Calculated properties

1. C3Ga4 in R-3m, rhombohedral, +1.6% biaxial strain in the (0001) plane: evGW0@PBEsol calculated E_gap 1.06 eV
2. HgIn2SeTe3 in Cm, monoclinic: PBEsol calculated E_gap 0.49 eV